Computed values

| Compound | Symmetry | System | Theory | Remark | Result |
|---|---|---|---|---|---|
| α-Al2O3 | R-3c | interstitial Ta, charge -1, spin 1, about C1 symmetry, nucleus: O with 3 Al at 1.86 to 1.94 Å and 1 Ta at 2.14 Å, 2.14 Å from the atom with the most spin | PBEsol on HSE06 geometries | this charge is never the stable one; the ground state is unsure | ¹⁷O Fermi contact term 0.01 MHz; electron–nuclear dipolar coupling constant T for ¹⁷O (A∥ = A_iso + 2T) 2.98 MHz; ¹⁷O C_Q -1.34 MHz; net unpaired spin inside the atomic Voronoi polyhedron 0.098 electrons |
| rutile germania | P42/mnm | vacancy–As defect pair (Vac_O–As_Ge), charge 0, spin 1/2, about Cs symmetry, nucleus: O with 2 Ge at 1.84 to 1.85 Å and 1 As at 2.00 Å, 3.49 Å from the atom with the most spin, mean of 2 alike | PBEsol on HSE06 geometries | this charge is never the stable one | ¹⁷O Fermi contact term -15.5 MHz; electron–nuclear dipolar coupling constant T for ¹⁷O (A∥ = A_iso + 2T) -3.28 MHz; ¹⁷O C_Q 7.38 MHz; net unpaired spin inside the atomic Voronoi polyhedron 0.021 electrons |
| monoclinic ZrO2 | P21/c | C on O's site next to Mg on Zr's site, charge -1, spin 1/2, on the O site with 3 Zr at a mean 2.09 Å, about C1 symmetry, nucleus: O with 1 C at 1.40 Å, 1 Mg at 2.05 Å and 2 Zr at 2.12 to 2.53 Å, 1.4 Å from the atom with the most spin | HSE | this charge is never the stable one | ¹⁷O Fermi contact term -15.2 MHz; electron–nuclear dipolar coupling constant T for ¹⁷O (A∥ = A_iso + 2T) -22.8 MHz; ¹⁷O C_Q -6.33 MHz; η 0.09; net unpaired spin inside the atomic Voronoi polyhedron 0.133 electrons; PAW-sphere s spin population of the atom 0.002 electrons |
| orthorhombic hafnia | Pca21 | Si–Sc defect pair (Si_Hf–Sc_Hf), charge -2, spin 1/2, about C1 symmetry, nucleus: O with 1 Si at 1.69 Å, 1 Sc at 2.13 Å and 1 Hf at 2.17 Å, 1.69 Å from the atom with the most spin | PBEsol on HSE06 geometries | the electron may be partly the host's own | ¹⁷O Fermi contact term -44.4 MHz; electron–nuclear dipolar coupling constant T for ¹⁷O (A∥ = A_iso + 2T) -8.02 MHz; net unpaired spin inside the atomic Voronoi polyhedron 0.052 electrons |